Simulation summary

Y2IrPd3Ga4 (P-4m2), Al replacing Ga (site 2 of 3), substituted fraction x = 1/12 / DFT-r2SCAN / density of states within about 0.4 eV of the Fermi energy 0.518 states/eV per atom
La3PSe2 (P-3m1), neutral Se vacancy, calculated in a cell of 24 atoms / revTPSS / density of states within about 0.4 eV of the Fermi energy 0.563 states/eV per atom
L12 TaCo3 (Pm-3m), Sb substituting for Ta, 1 in 8 / N12 / density of states within about 0.4 eV of the Fermi energy 1.098 states/eV per atom
YNiGa (Pnma), neutral Ni-on-Y antisite, calculated in a cell of 24 atoms / DFT-PBEsol / density of states within about 0.4 eV of the Fermi energy 0.661 states/eV per atom